With PBEsol, we obtain for CsBa₂O₆At (space group R3̄, No. 148) a total (electronic + ionic) dielectric constant of 12.2.